crystal	symmetry	theory	remark	average electron effective mass [m_e]
Al2Te2S	P1, triclinic	r2SCAN+D3(BJ)	-	0.44
Al7PSb6	I-4m2, tetragonal	LDA	-	0.22
Li2SiN2	I4/mmm	LDA	-	0.33
SrPbSe2	R-3m	optB88-vdW	-	0.22
Cs4OBrI	I4mm, tetragonal	r²SCAN	-	0.40
Na2ThSnS4	P2/m	GGA-PBEsol	-	0.93
K2Se2P2TeS	P1, triclinic	TASK	doubtful	1.17
Sr2YBiO6 (strontium yttrium bismuth oxide)	C2/m, monoclinic	r²SCAN	-	0.52
Rb2AuAgTe2	C2/m	GGA-PBEsol	-	0.32
NaYIn2Cl6	R3	rev-vdW-DF2	-	0.81
BaSiSe3	C2/m, monoclinic	HSEsol	-	0.66
VMgI3Br	C2/m, monoclinic	r2SCAN+D3(BJ)	doubtful	1.29
Ca4H5F3	P-43m, cubic	LDA	-	1.39
BiLaRb2Te2S2	P2/m, monoclinic	r²SCAN	doubtful	0.26
LuAg2GaS4	I-4	MS-B86bl	-	0.28
BaSbAuTe3	P21/m, monoclinic	GGA-PBEsol	doubtful: the gap is so narrow that the bands may be inverted	0.20